{"formula": "chalcopyrite AgInTe₂ (110) deposited on tetragonal HgCdTe₂ (100) [zincblende (110)], fit 2", "xc": "r²SCAN+rVV10", "remark": "not checked against measurements", "band offset VBM(film) − VBM(substrate) [eV]": 0.10, "band offset CBM(film) − CBM(substrate) [eV]": 0.44}